4H-silicon carbide, substitutional Cl on the C site paired with substitutional N on the C site, 4H polytype, charge -1, spin 1/2, on the hexagonal site of C and the hexagonal site of C, about C1 symmetry, nucleus: C with 4 Si at 1.83 to 1.89 Å, 1.83 Å from the atom with the most spin by HSE06 hybrid DFT (remark: rough, as it's sensitive to the k-mesh) -> ¹³C isotropic hyperfine parameter a_iso 28.9 MHz, ¹³C anisotropic hyperfine parameter b (A∥ = a + 2b) 2.08 MHz